First-principles data

Compound	Space group	Case	Theory	Remark	Result
gas-phase dissociative electron attachment e⁻ + VCpF → VF⁻ + Cp	-	-	CCSD(T)//ωB97X-D3(BJ)	not checked against measurements	thermochemical threshold energy at 0 K 3.82 eV
Cu(dmap)2* → Cu(CH3N(CH3)CH2CH(CH2)O)(dmap)* + H*, θ-CuAl2(001) (Al-terminated), 5.5 C2H5 nm⁻² precoverage	-	1.83 nm² cell, dmap: 1-dimethylamino-2-propoxide	harmonic transition-state theory on optB88-vdW//rev-vdW-DF2	the same calculation in rev-vdW-DF2 missed its lab check on clean surfaces' barriers; the surface itself rearranges; the layer rearranges into a higher form than its reference, and a lower one may exist; may be too fast, as any rise to the separated fragments isn't counted	log10 of the reaction probability per collision from the gas (300 °C, if the layer doesn't block it) -9.0
dissociation of adsorbed CH3OH into adsorbed CH2OH and H on PF3-precovered Ru(0001) (2.9 PF3 per nm²)	-	cell cross-section 1.02 nm^2	RPBE//rev-vdW-DF2	any barrier to entering the layer is left out	energy of the transition state relative to the gas-phase reactant 0.77 eV
gas-phase reaction Al(CH3)ClI + HI → AlClI2 + CH4	-	-	ωB97X-D3(BJ)	-	activation entropy at 298 K and 1 bar (from separated reactants, singlet path) -157.4 J/(mol K); zero-point contribution to the activation enthalpy (from separated reactants, singlet path) 0.9 kJ/mol
gas-phase dissociative ionization e⁻ + Y(iPr)Cl2 → Y(iPr)Cl⁺ + Cl + 2 e⁻	-	-	r²SCAN-D4//ωB97X-D3(BJ)	not checked against measurements	thermochemical threshold energy at 0 K 10.94 eV
(111) face of bare rhodium	-	ordered monolayer of the thiol C12H23F3S (R-SH → RS* + ½ H2, R = 12,12,12-trifluorododecyl), 4.6 molecules/nm², 2 per cell	BEEF-vdW on rev-vdW-DF2 geometries	not checked against measurements	reaction energy per molecule (from the uncoated surface and the gas, negative if favourable) -2.28 eV; work function of the uncoated surface 5.36 eV
the reaction Al(CH3CH(CH2)CH3)3* → Al(CH3CH(CH2)CH3)2* + CH3CH(CH2)CH3* on Al/Sc-terminated Al3Sc(111) precovered with 2.5 CH3CH(CH2)CH3 per nm²	-	2.03 nm² cell	RPBE//rev-vdW-DF2	-	energy of the transition state less that on the clean surface, both relative to the gas 1.88 eV
transition state of the gas-phase reaction Hf(CH3)2Cp2 + HOSiH2OSiH2OH → Hf(OSiH2OSiH2OH)(CH3)2Cp + CpH	-	singlet path, step 1 of 2; path: direct proton transfer from the second OH; second reactant: a molecular model of a pair of neighbouring silanols; surface modeled: silica	ωB97X-D3(BJ)	-	magnitude of the imaginary frequency 1278 cm-1; Hf-O distance (additional bond between the two reactants) 2.16 Å; Hf-O Mayer bond order (additional bond between the two reactants) 0.55; total Hirshfeld charge on the first reactant's atoms -0.02 e
antipolar o-HfO2 (Pbca) with 6.25% Gd cation substitution compensated by 1.56% vacancies on the O sublattice	-	epitaxially strained to the (001) plane of the polar phase at 0% biaxial strain, in its own lowest-energy orientation, single Hf30Gd2O63 SQS	r2SCAN	not checked against measurements	shortest edge of the pseudocubic cell 5.049 Å; middle edge of the pseudocubic cell 5.083 Å; longest edge of the pseudocubic cell 5.267 Å
bixbyite In2O3	Ia-3	Tc on In's site, charge +3, spin 1/2, on the In site with 6 O at a mean 2.19 Å, about C2 symmetry, nucleus: O with 1 Tc at 1.85 Å and 3 In at 2.34 to 2.42 Å, 1.85 Å from the atom with the most spin, mean of 2 alike	HSE06	-	isotropic ¹⁷O hyperfine coupling a -6.05 MHz; axial ¹⁷O hyperfine coupling b (A∥ = a + 2b) -14.8 MHz; quadrupole coupling eQVzz/h of ¹⁷O 3.61 MHz; field-gradient asymmetry η 0.48; net spin on the atom (in its Voronoi cell) 0.083 electrons; net s spin on the atom (in its PAW sphere) 0.001 electrons
clean p(2×2)-reconstructed Si0.5Ge0.5(100) surface with asymmetric dimers	-	C atom (bonded to H, 2 C and Hf; one of 5 alike) of intact adsorbed HfCp(NMe2)3, surface coverage 0.82 nm⁻²	HSE06 ΔSCF on r²SCAN+rVV10 geometries	not checked against measurements; one random arrangement of the alloy; partly dissociated, with a bond stretched by over 18%; at best metastable, as a reacted form is lower	core-level C 1s binding-energy shift (relative to C bonded to H, 2 C and Hf in gaseous HfCp(NMe2)3) -0.15 eV
amorphous SiO2 surface with F at an areal density of 4.1 atoms/nm²	-	N atom (bonded to C and N) of intact adsorbed 1,2,4-triazole, surface coverage 0.69 nm⁻²	r²SCAN+rVV10	one small patch, and a learned potential made the glass; the surface is metastable, as it has a lower form	bond length N-C 1.31 Å; bond length N-N 1.35 Å; height above the adsorbate-free surface's top heavy atom 2.2 Å
one Re atom on free-standing monolayer 1H-MoTe2 with two Te vacancies, one in each face and as close as they can be	-	at the transition state for passing through	r²SCAN+rVV10	the path didn't fully converge	distance from the sheet's mid-plane 0.19 Å; Bader charge of Re -0.21 e; Hirshfeld moment of Re 0.97 μB; net spin moment 1 μB; shortest Re-Mo distance 2.35 Å; deformation energy of the sheet 2.40 eV
hydroxylated hexagonal La2O3(0001) (10.0 OH/nm²)	-	surface O atom (bonded to 3 La, and to Al of the adsorbate; 0.3 Å below the adsorbate-free surface's top heavy atom) beside the adsorbed product of the step O-H* + AlCl3 → O-AlCl2* + HCl, surface coverage 0.83 nm⁻²	HSE06 ΔSCF on r²SCAN+rVV10 geometries	its lab check passed, but had no case like this; one of several forms of this termination; the surface is metastable, as it has a lower form; the product may have lower forms; a little less sure, as it converged slowly	core-level O 1s binding energy (from the vacuum level of the adsorbate-free surface, calibrated to one measured line) 532.84 eV
wurtzite GaN	-	complex formed by silicon incorporated on the gallium sublattice and scandium incorporated on the gallium sublattice (Si_Ga–Sc_Ga), charge +1, C1 symmetry, local vibrational mode: the highest of 7, mainly a stretch of N-Si	r2SCAN	-	harmonic wavenumber 813 cm-1; harmonic wavenumber (³⁰Si in place of ²⁸Si at the defect's Si) 808 cm-1; harmonic wavenumber (¹⁵N in place of ¹⁴N at an N 1.75 Å from the defect's Si) 795 cm-1
HfO2	Pca21	Ta on Hf's site next to Y on Hf's site, in its lowest form at each charge	DD-r²SCAN	the supercell may bias an open shell's anisotropy; not checked against measurements	lowest principal value of the elastic dipole (positive if it expands the crystal) (charge -1, Fermi level at the valence band top) 4.9 eV; middle principal value of the elastic dipole (positive if it expands the crystal) (charge -1, Fermi level at the valence band top) 10.4 eV; highest principal value of the elastic dipole (positive if it expands the crystal) (charge -1, Fermi level at the valence band top) 12.4 eV
defect complex of an oxygen vacancy and an added selenium atom near the a-Al2O3/a-InGaZnO4 heterointerface	-	0.2 Å into the a-InGaZnO4 from interface 1	r2SCAN	one site in one model; one charge is only metastable; the glass itself may hold the carrier; includes a wider rearrangement of the stack; its depth differs with its charge; the same calculation in HSE06 missed its lab check	transition level above valence band of amorphous InGaZnO4 (+2/+1) 1.82 eV
Cu	Fm-3m, no. 225	cleavage through a sheet of Sn on Cu sites in the (111) plane, Sn areal density 9.04 nm⁻², i.e. 1 per 2 in-plane primitive cells, uncharged cell, interlayer spacing 2.06 Å at the cut	r2SCAN	the guests by themselves already part the crystal	rigid separation energy (at a rigid opening of 0.25 Å) 0.102 J/m²; rigid separation energy (at a rigid opening of 0.45 Å) 0.265 J/m²; rigid separation energy (at a rigid opening of 0.51 Å) 0.318 J/m²; rigid separation energy (at a rigid opening of 0.65 Å) 0.440 J/m²; rigid separation energy (at a rigid opening of 0.9 Å) 0.640 J/m²; rigid separation energy (at a rigid opening of 1.4 Å) 0.929 J/m²
TiN(100) (clean surface)	-	C atom (in C2H5; bonded to 2 H and C, and to Ti of the surface) of the adsorbed product of the step ZnEt2 → ZnEt* + Et*, surface coverage 0.86 nm⁻²	r²SCAN ΔSCF on r²SCAN+rVV10 geometries	its lab check passed, but had no case like this; the product may have lower forms	core-level C 1s binding energy (from the Fermi level, calibrated to one measured line) 283.24 eV
NH3-mediated hydrolytic Ge–Ge scission of GeH(GeH3)2-GeH3, a cluster model for germanium, in water	-	1 M etchant, +3 explicit H2O, direct reaction, no adduct formed	LC-ωPBE-D3(BJ)/SMD//B3LYP-D4	this method missed its lab check	Gibbs energy of the reactant complex relative to the separated reactants (25 °C) 23.6 kJ/mol; Gibbs energy of the intermediate relative to the separated reactants (with the bond broken and a new group on the center, 25 °C) 136.7 kJ/mol; Gibbs energy of the second transition state relative to the separated reactants (H transfer, 25 °C) 147.9 kJ/mol; Gibbs energy of the product complex relative to the separated reactants (25 °C) 48.3 kJ/mol
shorted parallel-plate capacitor made of (0001)-oriented WZ Al0.75Y0.25N and (111)-oriented, carbon-terminated TaC electrodes	-	t_FE = 8 cation layers, ordered alloy (minority-cation zigzag chains), B1-TaC strained to match the FE, single domain, abrupt electrode/FE interfaces	PBEsol on r²SCAN+rVV10 geometries	not checked against measurements; the electrode is strained by up to 6.2%	out-of-plane electric field in the film (negative if it opposes the polarization) 4.6 MV/cm
CoSi2	Fm-3m, no. 225	interstitial fluorine diffusion, at the top of the highest barrier on the 3D diffusion pathway, 1 Si and 1 Co neighboring F	r2SCAN	-	vibrational energy ħω of F in the fixed host (lower of two modes across the path) 35 meV; vibrational energy ħω of F in the fixed host (higher of two modes across the path) 70 meV
NbSi2	P6222	neutral Si vacancy, removed Si referred to the pure element	PBEsol on rescaled r²SCAN geometries	not checked against measurements	formation energy 2.78 eV
AlGa3P4	P-43m, no. 215	tungsten at an interstitial site (W_i), atomically ordered alloy, each species in equilibrium with its pure elemental phase	r²SCAN with HSE06 band edges	a lower state may be missing; not checked against measurements	formation energy with Fermi level in mid gap 4.72 eV; most stable charge with Fermi level in mid gap 0.00 e